{"compound": "ThLaN2Br", "space_group": "P2/m, no. 10", "method": "r2SCAN+rVV10", "minimum over directions of the lattice thermal conductivity (LTC) at 300 K using r²SCAN with a dispersion correction [W m⁻¹ K⁻¹]": 2.64, "relative coherence contribution to the lattice thermal conductivity at 300 K (BTE, r2SCAN) [%]": 1, "mean fractional phonon linewidth ⟨Γ/ω⟩ at T = 300 K from vdW-corrected r²SCAN [%]": 1.0, "lattice thermal conductivity anisotropy κ_max/κ_min at 300 K (dispersion-corrected r2SCAN)": 4.0, "phonon mean-free-path at a normalised accumulated thermal conductivity of 0.5 at 300 K (Peierls–Boltzmann equation, r²SCAN) [nm]": 43.8, "average lattice thermal conductivity κL at 300 K without isotope scattering (Boltzmann transport equation, r2SCAN) [W m⁻¹ K⁻¹]": 6.97}